Calculated properties

1. CaPd2PAs in #107: r2SCAN+rVV10 formation energy -0.86 eV per atom
2. Ge3As4 in Fd-3m: PBEsol formation energy 0.23 eV per atom
3. HfPt2S3Se3 in #156: HSE06+D3(BJ) formation energy -0.84 eV per atom
4. AlGa2NO7 in #8: r2SCAN formation energy -1.62 eV per atom
5. Mg4CoNiO6 in #12: r2SCAN formation energy -2.35 eV per atom
6. Zn2Si in #225: PBEsol formation energy 0.11 eV per atom
7. lanthanum fluoride selenide (LaSeF) in #166: AM05 (remark: doubtful: it includes the strain energy of another functional's geometry) formation energy -2.94 eV per atom
8. Y2Sb in #129: r2SCAN formation energy -0.99 eV per atom